DFT results

orthorhombic Ca3AlP3 (calcium aluminum phosphide) (space group Pnma), Si substituting for Al (Si_Al) | DD-RSH-CAM (remark: further charges may be stable) | transition level above valence band (+1/0) 1.59 eV | transition level below conduction band (+1/0) 0.15 eV
beta-silver aluminate, F substituting for O (F_O), site 4a at 0.12 0.17 0.44 | DFT-HSE06 | transition level above valence band (+1/0) 2.32 eV | transition level below conduction band (+1/0) 0.07 eV
monoclinic hafnium oxide (space group P2_1/c), complex formed by an interstitial H atom and La substituting for Hf (H_i–La_Hf) | DFT-HSE06 | transition level above valence band (+1/0) 0.51 eV | transition level below conduction band (+1/0) 5.18 eV | transition level above valence band (0/-2) 4.18 eV | transition level below conduction band (0/-2) 1.51 eV
sulvanite-type copper tantalum sulfide, F substituting for S (F_S) | r²SCAN with HSE06 band edges | transition level above valence band (+1/0) 2.00 eV | transition level below conduction band (+1/0) 0.92 eV | transition level above valence band (0/-1) 2.54 eV | transition level below conduction band (0/-1) 0.38 eV
orthorhombic Mg2ZnO3 (magnesium zinc oxide) (space group Cmc2_1), Cl substituting for O (Cl_O), site 4a at 0 0.33 0.89 | r²SCAN with HSE06 band edges | transition level above valence band (+1/0) 4.19 eV | transition level below conduction band (+1/0) 0.11 eV
orthorhombic zinc tantalate, native Ta interstitial (Ta_i) | DD-RSH-CAM (remark: further charges may be stable) | transition level above valence band (0/-1) 5.14 eV | transition level below conduction band (0/-1) 0.61 eV
Li3NbO4 (space group P2/c), Nb on Li's site, site 2e at 0 0.09 0.25 | DFT-HSE06 | transition level above valence band (-2/-4) 4.87 eV | transition level below conduction band (-2/-4) 0.61 eV
bixbyite indium oxide (space group Ia-3), complex formed by Zn substituting for In and Ge substituting for In (Zn_In–Ge_In) | DFT-HSE06 | transition level above valence band (+1/0) 0.52 eV | transition level below conduction band (+1/0) 2.08 eV
rhombohedral Bi3ScO6 (bismuth scandium oxide) (space group R-3), O vacancy defect (Vac_O), site 18f at 0.05 0.2 0.39 | r²SCAN with HSE06 band edges (remark: further charges may be stable) | transition level above valence band (+2/0) 2.08 eV | transition level below conduction band (+2/0) 1.39 eV
orthorhombic Ba3Sr4O7 (barium strontium oxide) (space group Immm), native Sr interstitial (Sr_i) | r²SCAN with HSE06 band edges (remark: further charges may be stable) | transition level above valence band (+2/+1) 3.83 eV | transition level below conduction band (+2/+1) 0.02 eV | transition level above valence band (+1/0) 3.85 eV | transition level below conduction band (+1/0) 0.00 eV
Rb4Mg3H10 (space group Cmce), K on Rb's site, site 8f at 0 0.04 0.36 | r²SCAN with HSE06 band edges | transition level above valence band (+2/0) 1.43 eV | transition level below conduction band (+2/0) 3.04 eV
α-quartz SiO2 (space group P3221), Mg on Si's site next to interstitial Na | DFT-r2SCAN (remark: the host may rearrange around Mg_Si–Na_i(+1)) | transition level above valence band (+1/0) 0.62 eV